Calculated properties

formula; symmetry; case; method; remark; result
cubic AuAl2; Fm-3m; platinum diffusion via vacancies, starting pair Pt_Al–V_Al, lowest pair with Pt at Au's site, elemental or spontaneous-vacancy rich limits, no competing compounds; PBEsol on r2SCAN geometries; "the same calculation in r2SCAN missed its lab check; diffusion in real samples may be far faster"; "diffusion activation energy at the equilibrium vacancy concentration under Au-rich conditions 1.97 eV; diffusion activation energy at the equilibrium vacancy concentration under Al-rich conditions 2.65 eV"
InP; -; platinum at the indium position (Pt(In)), net spin moment: 2 μB for charge +1, 3 μB for charge 0; r2SCAN + one-dimensional multiphonon theory with HSE06 coupling; "the spin is unsure; from an extrapolated curve; such values missed their lab check badly, and real capture can be far faster"; σp(T = 300 K) for direct multiphonon capture of a hole at a defect of charge 0 1.4e-14 cm²
clean (001)-oriented monoclinic HfO2 surface; -; "surface Hf atom (bonded to 6 O; 0.9 Å below the adsorbate-free surface's top heavy atom) beside reacted BF3 (split into BF2 (on Hf and O) and F (on Hf)), adsorbate coverage of 0.95 per nm²"; HSE06 ΔSCF on r2SCAN+rVV10 geometries; "its lab check passed, but had no case like this; the surface is metastable, as it has a lower form; its calibration, in a metal, may not carry over; other products may be lower; less sure for a transition metal in a compound"; Hf 4f7/2 BE (vs. E_vac of the adsorbate-free surface, one-point calibration to experiment) 22.26 eV
hydroxylated (101) face of α-cristobalite SiO2 with 4.9 OH nm⁻² present as single silanols; -; band of the bend of OH bonded to La and Si (one mode per cell) at the reacting site after the step La-O-H* + Hf(NMe2)4 → La-O-Hf(NMe2)3* + HNMe2 (earlier: LaCp3 binds at O-H and loses Cp as CpH, then H2O replaces the grafted group's Cp with OH, releasing CpH (twice)), supercell cross-section 1.6 nm²; r2SCAN+rVV10; "such values missed their lab check in r2SCAN+rVV10; other bonds also changed, which the equation doesn't show; the product may have lower forms"; harm. freq. 1011 cm^-1
Zn-doped AlP (F-43m, 7.6×10²⁰ cm⁻³, 3.12% of Al sites substituted); -; periodic dopants in the neutral charge state, lattice vectors of the r2SCAN-relaxed undoped host, spin-orbit effects omitted; r2SCAN; the same calculation in HSE06 missed its lab check; "optical effective mass of the undoped host at the same hole concentration in the rigid-band approximation 0.642 m₀; unscreened plasma energy of the undoped host in the rigid-band approximation at the same hole concentration 1.28 eV"
substitutional Rh impurity at a lattice site 2.5 Å beneath the (111) surface of Mo; -; -; RPBE on rescaled rev-vdW-DF2 geometries; the same calculation in rev-vdW-DF2 missed its lab check on pure metals; "Rh-for-Mo substitution energy vs. solid rhodium and molybdenum 0.62 eV; E_segr from a like site at 5.2 Å depth to this site (negative if exothermic) -0.01 eV"
the aqueous oxidation of the Si-Ge bond of Si(GeH3)2(OH)-GeH3 (a cluster model of SiGe) by peracetic acid with HF; -; 3 further explicit waters, etchant at 1 mol/L, its parts already together, multistep oxidation; PBE0-D3(BJ)/SMD//B3LYP-D4; this method missed its lab check; "Gibbs free energy of the reactant complex relative to the separated reactants at 25 °C 11.1 kJ mol⁻¹; ΔG at 25 °C from the separated reactants to the first transition state (Si–O bond formation with hydrogen transfer) 75.4 kJ mol⁻¹; ΔG(INT) vs. separated reactants (adduct, 25 °C) 68.2 kJ mol⁻¹; Gibbs free energy of TS2 relative to separated reactants (Ge–O formation, Si–Ge cleavage, O–O cleavage and 2 H transfers, 25 °C) 72.5 kJ mol⁻¹; Gibbs free energy change from the separated reactants to the product complex at 25 °C -417.3 kJ mol⁻¹"
hydroxylated rutile SnO2(110) with 4.7 on-top OH and 4.7 bridging OH per square nanometre; -; reaction O-H* + SnEt4 → O-SnEt3* + C2H6 (first ligand exchange), periodic surface cell, 1.29 nm²; transition-state theory on HSE06-D3(BJ)//r2SCAN+rVV10; "r2SCAN+rVV10 missed its lab check on barriers; other bonds change too; sensitive to the slab's thickness"; "log k (base 10, s⁻¹) referenced to the adsorbed state, T = 100 °C -2.1; log k (base 10, s⁻¹) referenced to the adsorbed state, T = 200 °C 1.0; log k (base 10, s⁻¹) referenced to the adsorbed state, T = 300 °C 3.1; log k (base 10, s⁻¹) referenced to the adsorbed state, T = 400 °C 4.5"
Si substituting for Sn in free-standing monolayer SnO; -; -; dielectric-dependent range-separated hybrid r2SCAN; -; "maximum stable charge state 2 e; stable charge state, min. -1 e"
otherwise bare GaN(10-10); -; "reaction SiH3* → SiH2* + H* (decomposition of an adsorbed fragment; the group's H moves to a surface Ga atom that is three or more bonds from its site, and its Si atom bonds to a surface N atom that is two bonds from its site) at two bonded surface atoms (Ga-H and N-SiH3), periodic surface cell, 1.32 nm²"; r2SCAN+rVV10; -; "new H-Ga bond length in the product 1.55 angstrom; new Si-N bond length in the product 1.82 angstrom"
orthorhombic (Pca2_1) Hf0.5Zr0.5O2(001) ferroelectric capacitor with Mo(110) electrodes at zero bias; -; 8 cation planes thick, ordered alloy, bcc Mo strained to fit the film, abrupt single-domain model, polarization counted from cubic fluorite, with Zn in place of all the outermost cations and 1 O removed for each outermost cation at its top interface, polarized toward the top interface, at the interface that the polarization points toward; r2SCAN+rVV10; "not checked against measurements; the film became distorted at an interface; the film reconstructed here"; "vertical distance between the outermost film cations and the electrode's surface plane 2.24 angstrom; out-of-plane buckling of the electrode's atomic layer adjacent to the film 0.39 angstrom; Bader charge per unit area of the electrode half nearer the interface 2.05 e/nm²"
the reaction SiH3Cl* → SiH3* + Cl* on Si-terminated IrSi(011) (axes b < a < c) precovered with 2.5 CH2CHCH2 per nm²; -; 1.57 nm² cell; harmonic transition-state theory on rev-vdW-DF2; "this method missed its lab check on clean surfaces' barriers; the saddle has no imaginary mode on a rigid slab; the layer rearranges into a higher form than its reference, and a lower one may exist; the saddle is mainly another motion than the bond's breaking; further bonds break past the saddle"; "log10 kf(200 °C) in s⁻¹ 5.4; log10 kf(300 °C) in s⁻¹ 6.5; log10 kf(400 °C) in s⁻¹ 7.3; log10(k_rev/s⁻¹) at 300 °C, per site at unit coverages -5.2; log10(sr) at 300 °C, with sr the reactive sticking coefficient without blocking by the layer -6.3"